According to r2SCAN+SOC, the (11-20) surface of Sc4PtAu2Zn in R-3m (4.7 Å film) has a work function of 3.70 eV.
According to PBEsol, Au$_3$Ag$_8$(100) surface in C2/m (thickness t = 13.1 Å) has a work function of 4.48 eV.